compound	space group	system	functional	remark	result
Ag2NiGeO4	P2/m	temperature: 300	r²SCAN+U	without scattering by spins	lattice thermal conductivity along the most conductive direction at 300 K (BTE, r2SCAN+U) 28.01 W/m·K; orientation-averaged κ_ph at 300 K with all elements monoisotopic (Boltzmann transport, r2SCAN with a Hubbard U correction) 20.57 W/m·K; lattice thermal conductivity along the a axis at 300 K from the Boltzmann transport equation with r2SCAN+U 14.29 W/m·K; lattice thermal conductivity along the b axis at 300 K (BTE, r2SCAN+U) 18.08 W/m·K; r²SCAN+U Boltzmann transport lattice thermal conductivity κ_lat along [001] at 300 K 27.00 W/m·K
sodium cuprate(III)	C2/m, #12	temperature: 300	r²SCAN+U	-	lattice thermal conductivity along the most conductive direction at 300 K (BTE, r2SCAN+U) 40.05 W/m·K; orientation-averaged κ_ph at 300 K with all elements monoisotopic (Boltzmann transport, r2SCAN with a Hubbard U correction) 18.73 W/m·K; four-phonon contribution to the total scattering rate of heat-carrying phonons at 300 K (BTE, r2SCAN+U) 13.4 %; Λ_50 (r2SCAN+U phonon BTE, 300 K) 24.8 nm; lattice thermal conductivity along the a axis at 300 K from the Boltzmann transport equation with r2SCAN+U 6.29 W/m·K; lattice thermal conductivity along the b axis at 300 K (BTE, r2SCAN+U) 40.05 W/m·K